Task: estimate the r2SCAN meta-GGA result for AcScZn2Al2 intermetallic [P-3m1, no. 164].
Answer: principal EFG component Vzz at the Ac site -18.8 ×10²¹ V/m², asymmetry parameter η of the Ac EFG tensor 0.00, principal EFG component Vzz at the Sc site -1.15 ×10²¹ V/m², asymmetry parameter η of the Sc EFG tensor 0.00, magnitude of CQ(Sc) 6.11 MHz and frequency of the uppermost Sc NQR line 1.31 MHz

Task: estimate the r2SCAN+U result for barium scandium molybdenum oxide (Ba2ScMoO6) [I4/mmm, no. 139].
Answer: TN 38 K, mean-field ordering temperature 94 K, θCW -97 K, magnon energy bandwidth 49 meV and maximum magnon propagation speed 31 km s⁻¹